DFT results

rev-vdW-DF2 run on ZrMo2O8 [P-3m1], at 4.5 GPa finished: average electron effective mass = 0.86 m_e
MS-B86bl run on BaHOI [P6_3mc] finished: average electron effective mass = 0.39 m_e
r²SCAN run on MgCd3Zn2O6 [Cm] finished: average electron effective mass = 0.16 m_e
TASK run on KSbI4 [C2/m] (remark: doubtful) finished: average electron effective mass = 0.64 m_e